Simulation summary

At the r2SCAN on HSE06 geometries level, a C atom occupying an O lattice site paired with a Ga atom occupying a Zr lattice site (CO–GaZr) in monoclinic ZrO2 (charge +2, spin 1/2, on the O site with 3 Zr at a mean 2.09 Å, about C1 symmetry, nucleus: Zr with 6 O at 2.02 to 2.28 Å and 1 C at 2.68 Å, 2.68 Å from the atom with the most spin) shows a ⁹¹Zr quadrupole coupling constant CQ of -61.5 MHz and an atomic spin population (Voronoi partitioning) of 0.148 electrons.